Computed values

monoclinic Al6As2N3Sb [Cm, #8] by PET-MAD-S 1.6 (machine-learned potential) -> G_VRH 57.23 GPa, VRH-averaged elastic modulus E 145.6 GPa, Poisson's ratio (Hill) 0.272, v_L (polycrystal) 6.739 km s⁻¹, isotropic aggregate V_S 3.772 km s⁻¹, θ_D from elastic constants 492.4 K
rhombohedral copper aluminum dioxide (CuAlO2) [R3m, #160] by MACE-MPA-0 (machine-learned potential) -> G_VRH 32.40 GPa, VRH-averaged elastic modulus E 88.56 GPa, elastic tensor component C11 201.8 GPa, elastic tensor component C12 109.9 GPa, elastic tensor component C13 80.08 GPa, elastic tensor component C33 114.3 GPa
trigonal Al2C2CrNb3 [P3m1, #156] by PET-OMat-S (machine-learned potential) -> G_VRH 104.3 GPa, VRH-averaged elastic modulus E 257.0 GPa, elastic tensor component C11 289.1 GPa, elastic tensor component C12 82.51 GPa, elastic tensor component C13 109.7 GPa, elastic tensor component C33 254.6 GPa
cubic CuIn4O8Sc [F-43m, #216] by MACE-MPA-0 (machine-learned potential) -> G_VRH 44.50 GPa, VRH-averaged elastic modulus E 119.0 GPa, elastic tensor component C11 171.9 GPa, elastic tensor component C12 96.13 GPa, elastic tensor component C44 49.55 GPa, Poisson's ratio (Hill) 0.337